Computed values

V₂Re₂C₃ (C2/m, monoclinic) was studied in DFT (r2SCAN), where its average distance from the Re site to its 4 nearest neighbors equals 2.121 Å.